Computed values

Ni6InSi (space group P4/mmm)
functional: DFT-r2SCAN
magnetic moment: 0.0 μB/atom

LiPu4F10 (space group No. 2)
functional: r2SCAN+U
magnetic moment: 1.5 μB/atom

La13Ag2 (space group No. 2)
functional: DFT-r2SCAN
magnetic moment: 0.0 μB/atom

NaPb2MnCl8 (space group No. 10)
functional: r2SCAN+U+rVV10
magnetic moment: 0.3 μB/atom

KNaUF6 (space group No. 147)
functional: r2SCAN+U
magnetic moment: 0.0 μB/atom

Na3UCl7 (space group No. 1)
functional: r2SCAN+U
magnetic moment: 0.2 μB/atom

Na2NiZr(P2O7)2 (space group P1)
functional: r2SCAN+U
magnetic moment: 0.0 μB/atom

Yb3Ni6Si2 (space group Im-3m)
functional: DFT-r2SCAN
magnetic moment: 0.0 μB/atom

TlMnGeSe3 (space group P21/m)
functional: r2SCAN+rVV10
magnetic moment: 0.0 μB/atom

Na4Mn2O5 (space group Fddd)
functional: r2SCAN+U
magnetic moment: 0.0 μB/atom

Cs2MnAuCl6 (space group No. 139)
functional: r2SCAN+U+rVV10
magnetic moment: 0.4 μB/atom

RuPt6Zn (space group No. 123)
functional: DFT-r2SCAN
magnetic moment: 0.5 μB/atom

Y3Sc4 (space group C2/m)
functional: DFT-r2SCAN
magnetic moment: 0.1 μB/atom

LaYMg2 (space group No. 123)
functional: DFT-r2SCAN
magnetic moment: 0.0 μB/atom

Na2Cd2IrO6 (space group No. 12)
functional: DFT-r2SCAN
magnetic moment: 0.0 μB/atom

Hf2TiPd2Cu2As4 (space group No. 6)
functional: DFT-r2SCAN
magnetic moment: 0.0 μB/atom

Ag2MnSiSe4 (space group I-42m)
functional: r2SCAN+rVV10
magnetic moment: 0.0 μB/atom

Zr6IrZn3 (space group P21/m)
functional: DFT-r2SCAN
magnetic moment: 0.0 μB/atom

FePd5S (space group No. 123)
functional: DFT-r2SCAN
magnetic moment: 0.0 μB/atom

Y4Sn2Ge (space group No. 12)
functional: DFT-r2SCAN
magnetic moment: 0.2 μB/atom

Ba4YPt3O12 (space group No. 12)
functional: DFT-r2SCAN
magnetic moment: 0.0 μB/atom

CsCeSeS (space group No. 187)
functional: r2SCAN+rVV10
magnetic moment: 0.2 μB/atom

Sr8Au2N (space group No. 12)
functional: r2SCAN+rVV10
magnetic moment: 0.1 μB/atom

Ti5TaAl4 (space group P4/mmm)
functional: DFT-r2SCAN
magnetic moment: 0.1 μB/atom

C5H3N2S2 (space group No. 4)
functional: r2SCAN+rVV10
magnetic moment: 0.0 μB/atom

K2CoCl4F2 (space group No. 12)
functional: r2SCAN+U
magnetic moment: 0.0 μB/atom

LaPuNBr3 (space group No. 12)
functional: r2SCAN+rVV10
magnetic moment: 0.0 μB/atom

MnPd3Pt2 (space group No. 65)
functional: DFT-r2SCAN
magnetic moment: 0.0 μB/atom

Ni5AlTe2 (space group No. 139)
functional: r2SCAN+rVV10
magnetic moment: 0.0 μB/atom

GdAuTe2 (space group No. 113)
functional: r2SCAN+rVV10
magnetic moment: 0.0 μB/atom

NH4WCl6 (space group No. 15)
functional: r2SCAN+U+rVV10
magnetic moment: 0.0 μB/atom

AgPd2F6 (space group No. 12)
functional: DFT-r2SCAN
magnetic moment: 0.1 μB/atom